* purple plague (AuAl2) (space group Fm-3m, #225), palladium at the aluminum position: DFT (r2SCAN) Bader charge of Pd -0.45 e, magnetic moment of Pd 0 μB, relaxation volume 1.4 Å³, shortest Pd-Au distance 2.73 Å, shortest Pd-Al distance 2.92 Å
* adsorbate-free Pd(111), surface Pd atom (bonded to 9 Pd, and to Cl of the adsorbate; level with the adsorbate-free surface's top heavy atom; one of 2 alike) beside intact adsorbed MoO2Cl2, surface coverage 0.95 nm⁻²: r2SCAN on r2SCAN+rVV10 geometries (remark: at best metastable, as a reacted form is lower) Bader charge of Pd (ground state) 0.08 e, Bader charge of Pd (with the core hole, counting its charge) 0.24 e